With r2SCAN+rVV10, we obtain for C54-type TiSi2(001), clean and reconstructed, after O adsorption at 5.1 nm⁻² (surface unit cell of 1.57 nm²) (remark: a rebuilt layer, which a real surface needn't reach) a number of broken back bonds per cell of 12.
With r2SCAN+rVV10, we obtain for Cl/Rh(100) with 3.5 Cl atoms nm⁻² adsorbed on the originally clean surface (surface unit cell of 1.15 nm²) (remark: its electronic state is in doubt) a number of broken back bonds per cell of 0.
Calculations on the (0001) face of hexagonal La2O3, initially bare, after each of 0.8 O per nm² is replaced by 2 Cl (surface unit cell of 1.20 nm²) with r2SCAN+rVV10 yield a number of broken back bonds per cell of 0.
Calculations on initially bare tetragonal SrTiO3(001), TiO2-ended, after replacing 0.8 O per nm² by 2 Br each (1.21 nm² cell) with r2SCAN+rVV10 yield a number of broken back bonds per cell of 0.